{"compound": "orthorhombic As4PdSr3", "space_group": "Immm", "system": "ε_biax = +2.4% in the (001) plane, all other strains zero", "method": "PBEsol", "wavenumber of the lowest-lying optical phonon at the Brillouin zone centre (negative if imaginary) [cm^-1]": 52.92}
{"compound": "orthorhombic Ag3Ni5", "space_group": "Cmmm", "method": "r2SCAN", "wavenumber of the lowest-lying optical phonon at the Brillouin zone centre (negative if imaginary) [cm^-1]": 71.20}
{"compound": "tetragonal AlNbPtRu", "space_group": "I-4m2", "method": "PBEsol", "wavenumber of the lowest-lying optical phonon at the Brillouin zone centre (negative if imaginary) [cm^-1]": 129.2}
{"compound": "monoclinic Ag2Se3Si", "space_group": "P2_1/c", "system": "-2.4% axial strain in the [010] direction", "method": "r2SCAN", "wavenumber of the lowest-lying optical phonon at the Brillouin zone centre (negative if imaginary) [cm^-1]": 23.14}